Calculated properties

a mean-field microkinetic model on rev-vdW-DF2 (worse than guessing on published processes) run on thermal ALD of TaSi2 on Si-terminated TaSi2(10-12) from TaF5, then SiH2Cl2, doses: 10 Pa for 2 s then 100 Pa for 10 s, with 5 s purges (remark: this model missed its lab check; some by-products' volatility is assumed; saturation is unsure, as dense layers rebuild the surface; self-limited growth; the amount may depend on the film's assumed reach) finished: net Si deposition per ALD cycle at 300 °C = 12 atoms/nm², net Ta deposition per ALD cycle at 300 °C = 6.0 atoms/nm², net Si deposition per ALD cycle at 400 °C = 8.6 atoms/nm², net Ta deposition per ALD cycle at 400 °C = 4.3 atoms/nm²